First-principles data

formula, space group, case, functional, remark, result
CoPd, Pmmn, "(100) surface, 5.3 Å film", DFT (PBEsol), -, electronic DOS in a window of about ±0.2 eV centered on the Fermi energy 1.038 states/eV per atom; spin polarisation in the vicinity of the Fermi level -70.10 %; maximum site-projected spin moment 2.044 μ_B
MnFeNi₂, "Pmmm, #47", "(110) face, film thickness 4.2 Å", DFT (PBE), -, electronic DOS in a window of about ±0.2 eV centered on the Fermi energy 0.903 states/eV per atom; spin polarisation in the vicinity of the Fermi level -61.89 %; maximum site-projected spin moment 3.751 μ_B
AgPdAl2, Fm-3m, -, DFT (PBE), -, electronic DOS in a window of about ±0.2 eV centered on the Fermi energy 0.211 states/eV per atom; Fermi velocity averaged over the Fermi surface 12.46 10⁵ m/s
FeCoNi, "I4mm, #107", "(100) face, film thickness 5.0 Å", DFT (PBE), -, electronic DOS in a window of about ±0.2 eV centered on the Fermi energy 1.278 states/eV per atom; spin polarisation in the vicinity of the Fermi level -71.30 %; maximum site-projected spin moment 2.887 μ_B
MgHgS₂, "P4/mmm, #123", "(110) face, film thickness 8.1 Å", DFT (PBEsol), doubtful, electronic DOS in a window of about ±0.2 eV centered on the Fermi energy 0.122 states/eV per atom
LuRu₂Si₂, "I4/mmm, #139", "(100) face, film thickness 4.2 Å", DFT (PBEsol), -, electronic DOS in a window of about ±0.2 eV centered on the Fermi energy 1.020 states/eV per atom
EuZn₃, "Fm-3m, #225", "(110) face, film thickness 7.0 Å", PW91, doubtful, electronic DOS in a window of about ±0.2 eV centered on the Fermi energy 0.971 states/eV per atom; spin polarisation in the vicinity of the Fermi level 28.25 %
HfZr, P-6m2, "(11-20) surface, 16.1 Å film", DFT-LDA, -, electronic DOS in a window of about ±0.2 eV centered on the Fermi energy 0.953 states/eV per atom
ZrTe₂, "P-3m1, #164", "two-dimensional crystal, 2-layer stack", DFT-LDA, -, electronic DOS in a window of about ±0.2 eV centered on the Fermi energy 0.328 states/eV per atom
SiO₂, -, "thin (100)-oriented layer, about 10 Å thick, with selenium in place of the outermost oxygen", DFT (PBE), -, electronic DOS in a window of about ±0.2 eV centered on the Fermi energy 0.070 states/eV per atom
TiSiGe, "F222, #22", "(110) face, film thickness 8.4 Å", PW91, -, electronic DOS in a window of about ±0.2 eV centered on the Fermi energy 0.565 states/eV per atom
Ti₂Ag, "I4/mmm, #139", -, DFT (r2SCAN), -, electronic DOS in a window of about ±0.2 eV centered on the Fermi energy 0.613 states/eV per atom; Fermi velocity averaged over the Fermi surface 3.801 10⁵ m/s
Ba₂SrPt₃Sb₃, "R32, #155", "(10-10) face, film thickness 4.5 Å", DFT (PBEsol), doubtful, electronic DOS in a window of about ±0.2 eV centered on the Fermi energy 0.226 states/eV per atom
YNiAl, "P-62m, #189", "(10-10) face, film thickness 6.0 Å", WC, -, electronic DOS in a window of about ±0.2 eV centered on the Fermi energy 0.851 states/eV per atom
CuGa₂SiN₄, "P-6m2, #187", "(11-20) face, film thickness 4.8 Å", DFT (PBE), -, electronic DOS in a window of about ±0.2 eV centered on the Fermi energy 0.366 states/eV per atom
AuCuSn8, C222, "(010) surface, 12.2 Å film", DFT (r2SCAN), -, electronic DOS in a window of about ±0.2 eV centered on the Fermi energy 0.468 states/eV per atom
AlBSb₂, "R3m, #160", -, DFT (r2SCAN), -, electronic DOS in a window of about ±0.2 eV centered on the Fermi energy 0.020 states/eV per atom
PtGe₂, "Pnnm, #58", "(100) face, film thickness 5.8 Å", DFT (PBE), -, electronic DOS in a window of about ±0.2 eV centered on the Fermi energy 0.627 states/eV per atom
NiSi, -, "thin (100)-oriented layer, about 8 Å thick, with germanium in place of the outermost silicon", DFT (PBEsol), -, electronic DOS in a window of about ±0.2 eV centered on the Fermi energy 0.558 states/eV per atom
SrCd, "Pm-3m, #221", -, WC, -, electronic DOS in a window of about ±0.2 eV centered on the Fermi energy 0.717 states/eV per atom; Fermi velocity averaged over the Fermi surface 5.706 10⁵ m/s
gupeiite (Fe₃Si), -, "(110) face, film thickness 7.8 Å", DFT (PBEsol), -, electronic DOS in a window of about ±0.2 eV centered on the Fermi energy 0.880 states/eV per atom; spin polarisation in the vicinity of the Fermi level -30.75 %; maximum site-projected spin moment 2.570 μ_B
CuO, "P4₂/mmc, #131", -, DFT (r2SCAN), -, electronic DOS in a window of about ±0.2 eV centered on the Fermi energy 0.554 states/eV per atom; Fermi velocity averaged over the Fermi surface 2.951 10⁵ m/s
hexagonal Ag₂O, "P-3m1, #164", -, DFT (PBEsol), -, electronic DOS in a window of about ±0.2 eV centered on the Fermi energy 0.627 states/eV per atom; Fermi velocity averaged over the Fermi surface 3.877 10⁵ m/s
2H-TaS₂, -, "two-dimensional crystal, 2-layer stack", DFT (r2SCAN), -, electronic DOS in a window of about ±0.2 eV centered on the Fermi energy 0.717 states/eV per atom
IrAsI, "P3m1, #156", "two-dimensional crystal, 2-layer stack", PBE+D3(BJ), -, electronic DOS in a window of about ±0.2 eV centered on the Fermi energy 0.631 states/eV per atom
HfMoSi, "Pnma, #62", "(001) face, film thickness 8.1 Å", WC, -, electronic DOS in a window of about ±0.2 eV centered on the Fermi energy 0.611 states/eV per atom
WMoN₂, "Imm2, #44", "(100) face, film thickness 8.6 Å", DFT (PBE), -, electronic DOS in a window of about ±0.2 eV centered on the Fermi energy 0.587 states/eV per atom
PtSeTe, "P3m1, #156", "(11-20) face, film thickness 7.8 Å", DFT (PBEsol), -, electronic DOS in a window of about ±0.2 eV centered on the Fermi energy 0.666 states/eV per atom
AgSn₂, "Fm-3m, #225", "(111) face, film thickness 3.9 Å", DFT (PBE), doubtful, electronic DOS in a window of about ±0.2 eV centered on the Fermi energy 0.568 states/eV per atom
PtCu₅, "P-3m1, #164", "(10-10) face, film thickness 9.1 Å", DFT (PBEsol), -, electronic DOS in a window of about ±0.2 eV centered on the Fermi energy 0.387 states/eV per atom
MnCoB₄, "Pmm2, #25", "(110) face, film thickness 4.7 Å", DFT (PBEsol), -, electronic DOS in a window of about ±0.2 eV centered on the Fermi energy 0.559 states/eV per atom
Mg₂PdZn, "P4/mmm, #123", "(110) face, film thickness 4.5 Å", DFT (PBEsol), -, electronic DOS in a window of about ±0.2 eV centered on the Fermi energy 0.482 states/eV per atom